First-principles data

Nb2PdIn (Fm-3m) was studied in DFT (r2SCAN), where its ΔEf equals 0.12 eV/atom. YCuTe2 (No. 10) was studied in r2SCAN+rVV10 (remark: another defect is cheaper), where its ΔE for the lowest-energy site swap of two unlike atoms equals 1.89 eV.